Computed values

With DFT-r2SCAN, we obtain for Va<sub>V</sub><sup>×</sup> (next to 5 Al, 4 Co and 5 V) in V<sub>2</sub>CoAl (I4/mmm, No. 139) (32 atoms/cell) a density of states N(E) averaged over approximately E<sub>F</sub> ± 0.4 eV of 0.710 states/eV per atom, a spin polarization near E<sub>F</sub> of 2.10 % and a maximum site-projected spin moment of 0.930 μ_B.
With DFT-r2SCAN, we obtain for NaBaNb<sub>2</sub>O<sub>6</sub> (P4/mmm, No. 123) a density of states N(E) averaged over approximately E<sub>F</sub> ± 0.4 eV of 0.182 states/eV per atom.
With GFN1-xTB (tight binding), we obtain for NbWMo<sub>2</sub>Se<sub>8</sub> (Imm2, No. 44) (remark: doubtful: it relaxed to a cell whose proportions differ from the given one's by over 8%) a density of states N(E) averaged over approximately E<sub>F</sub> ± 0.4 eV of 0.358 states/eV per atom.
With optB88-vdW, we obtain for Zr<sub>4</sub>IrPt<sub>7</sub>Ag<sub>4</sub> (Immm, No. 71) (middle impurity pair) a density of states N(E) averaged over approximately E<sub>F</sub> ± 0.4 eV of 0.379 states/eV per atom.